At the SG4 level, In4NP2As (No. 6) (-1% biaxial strain in the (100) plane) shows a computed band gap of 0.0 eV.

According to hybrid DFT (HSE06), YSc2InC (P4/mmm) has a formation energy of -0.8 eV per atom.